First-principles data

| compound | symmetry | system | method | remark | result |
|---|---|---|---|---|---|
| corundum (Al2O3) | - | pair made of C substituting for O and Cl substituting for O, most favourable atomic arrangement for each defect charge | DD-r2SCAN | not checked against measurements | ΔV_rel (q = +1, EF = EV) 16.0 Å^3; Ω_rel for q = +1 with EF at the conduction-band minimum 24.1 Å^3; dE_f/dε_∥ ((001) biaxial strain, tension positive, charge state +1, EF = E_VBM) -399 meV/%; lowest slope of formation energy vs. tensile strain among defect orientations, uniaxial stress along [100], charge +1, Fermi level at the valence band maximum -158 meV/%; upper limit over orientations of the formation energy vs. tensile strain slope, uniaxial stress along [100], charge +1, Fermi energy at the valence band edge -114 meV/% |
| HfO4Zr | Pc, No. 7 | pair made of Ga substituting for Hf and Si substituting for Hf, atomically ordered alloy, global-minimum geometry for each charge state q | DFT-r2SCAN | not checked against measurements | ΔV_rel (q = -1, EF = EV) 3.5 Å^3; Ω_rel for q = -1 with EF at the conduction-band minimum 1.4 Å^3; dE_f/dε_∥ ((001) biaxial strain, tension positive, charge state -1, EF = E_VBM) -134 meV/%; dE^f/dε under [100] uniaxial tension, charge state -1, EF = EV -89 meV/% |
| cubic InP | F-43m, No. 216 | pair made of Be substituting for In and N substituting for P, most favourable atomic arrangement for each defect charge | DFT-r2SCAN | the pair may not be bound | ΔV_rel (q = -1, EF = EV) -50.6 Å^3; Ω_rel for q = -1 with EF at the conduction-band minimum -64.3 Å^3; dE_f/dε_∥ ((001) biaxial strain, tension positive, charge state -1, EF = E_VBM) 196 meV/%; lowest slope of formation energy vs. tensile strain among defect orientations, uniaxial stress along [110], charge -1, Fermi level at the valence band maximum 86 meV/%; upper limit over orientations of the formation energy vs. tensile strain slope, uniaxial stress along [110], charge -1, Fermi energy at the valence band edge 108 meV/% |
| diamond cubic Si | Fd-3m, No. 227 | pair made of Au at a substitutional site and Ga at a substitutional site, most favourable atomic arrangement for each defect charge | DFT-HSE06 | - | ΔV_rel (q = -1, EF = EV) 6.9 Å^3; Ω_rel for q = -1 with EF at the conduction-band minimum 9.7 Å^3; biaxial strain coefficient of the defect formation energy ((001) plane, tensile positive), lowest value over all orientations, charge state -1, Fermi energy at the valence-band edge -99 meV/%; (dE_f/dε_∥)_max over orientations, (001) biaxial strain, tension positive, q = -1, EF = E_VBM -30 meV/%; lowest slope of formation energy vs. tensile strain among defect orientations, uniaxial stress along [110], charge -1, Fermi level at the valence band maximum -123 meV/%; upper limit over orientations of the formation energy vs. tensile strain slope, uniaxial stress along [110], charge -1, Fermi energy at the valence band edge 30 meV/% |
| monoclinic HfO2 | - | pair made of F substituting for O and Y substituting for Hf, most favourable atomic arrangement for each defect charge | HSEsol | not checked against measurements | relaxation volume in charge state 0 6.5 Å^3; dE_f/dε for biaxial strain in the (001) plane, tension positive, q = 0 -110 meV/%; strain derivative of the defect formation energy under uniaxial tension along [100], charge state 0 -45 meV/% |
| zinc blende AsGa | - | pair made of Be substituting for Ga and S substituting for As, most favourable atomic arrangement for each defect charge | DFT-r2SCAN | - | relaxation volume in charge state 0 -16.2 Å^3; dE_f/dε for biaxial strain in the (001) plane, tension positive, q = 0 84 meV/%; strain derivative of the defect formation energy under uniaxial tension along [110], charge state 0 41 meV/% |
| 4H-CSi | P63mc, No. 186 | pair made of Mg substituting for Si and O substituting for C, most favourable atomic arrangement for each defect charge | DD-r2SCAN | not checked against measurements | relaxation volume in charge state 0 4.1 Å^3; dE_f/dε for biaxial strain in the (001) plane, tension positive, q = 0 -134 meV/%; strain sensitivity of the defect formation energy under [100] uniaxial tensile stress, signed minimum over orientations (q = 0) -56 meV/%; rate of change of the formation energy with uniaxial-stress tensile strain along [100], q = 0, highest value over orientations -47 meV/% |
| argutite (GeO2) | - | Be interstitial, in the energetically most favorable arrangement on its migration route | DFT-PBEsol | not checked against measurements | ΔV_rel (q = +2, EF = EV) 7.6 Å^3; Ω_rel for q = +2 with EF at the conduction-band minimum 24.0 Å^3 |